Calculated properties

Within DFT-r2SCAN, Zr3S4 (zirconium sulfide) [No. 38] is found to have a formation energy from the elements of -1.83 eV per atom.
PrMn2Si2B [P4/mmm] was studied in DFT-r2SCAN, where its formation energy from the elements equals -0.48 eV per atom.
Within HSE06+D3, Na2PdS2 (sodium palladium sulfide) [No. 36] is found to have a formation energy from the elements of -1.03 eV per atom.
Within DFT-r2SCAN, Zn2OSe [No. 122] is found to have a formation energy from the elements of -1.14 eV per atom.
Mg3Cu3Ga8 intermetallic [No. 71] was studied in DFT-r2SCAN, where its formation energy from the elements equals -0.13 eV per atom.
Within DFT-r2SCAN, YTiSi [P4/nmm] is found to have a formation energy from the elements of -0.74 eV per atom.
Within DFT-r2SCAN, BaZn(BO3)F [No. 174] is found to have a formation energy from the elements of -2.81 eV per atom.
Within DFT-r2SCAN, Cs2Te2 [P63/mmc] is found to have a formation energy from the elements of -1.06 eV per atom.